DFT results

Compound, Case, Functional, Ek of SiF normal to the surface (t = 125.2 fs) [eV], Ek of SiF normal to the surface (t = 159.79 fs) [eV], Ek of SiF normal to the surface (t = 199.02 fs) [eV]
Si(100)-2×1 fully covered by F-Si-Si-F dimers, "recoil ejection of SiF from the surface, kick 25° from the outward normal at a random open azimuth to the group SiF as a whole, which has 3 Si-Si bonds to the surface and whose Si lies 1.51 Å below the highest atom, 1.18 nm² cell at 0 K, one trajectory after a recoil of 8.762 eV", r²SCAN molecular dynamics, 0.62, 0.46, 0.37